| formula | symmetry | case | method | lattice constant a [Å] | lattice constant c [Å] | mean distance from the doped site to its 4 nearest neighbours [Å] | change in volume per atom [%] |
|---|---|---|---|---|---|---|---|
| rhombohedral Al4Zr2C5 | R-3m | manganese substituting for aluminum (site 1 of 2), substitution level 1/12 | PBEsol | 3.324 | 40.59 | 1.885 | -1.016 |